Simulation summary

DFT (LDA) predicts that platinum trifluoride (R-3c, #167) has an average DOS within approximately ±0.4 eV of the Fermi level of 0.590 states/eV per atom.